Simulation summary

Within DFT-r2SCAN, hexagonal ZrP (space group P63/mmc) is found to have a N(E) within ~0.4 eV of EF of 0.301 states/eV per atom.